Simulation summary

Calculations on an In atom (bonded to 5 O and 1 H; to 5 O without the defect; 1.88 Å from the defect) at an O vacancy holding one H (charge -1; as H on metal; the missing O was bonded to 3 In; nearest metals In at 1.9 Å, In at 2.0 Å, In at 2.2 Å, Zn at 3.0 Å and In at 3.1 Å) in amorphous-phase InGaZnO4 with LAK on r2SCAN geometries (remark: such values missed their lab check, which had only other elements; a learned potential made the glass; it may ionize in a larger cell; metals trap two of the electrons, and in HSE06 such forms are almost never as stable as charge +1) yield a C_Q(¹¹⁵In) of 154 MHz.